Q: What does DFT-LDA give for ordered Mg0.5Zn0.5O in P4/mmm (+0.75% biaxial strain in the (001) plane)?
A: The strain energy is 1.015 meV per atom and the mean in-plane stress (negative in compression) is 2.225 GPa.

Q: What does r2SCAN meta-GGA give for La2LuAlO6 in C2/m (-1.6% uniaxial strain along [001])?
A: The maximum first-shell O–neighbour separation r_max is 2.354 Å and the strain averaged over the two transverse directions is 0.548 %.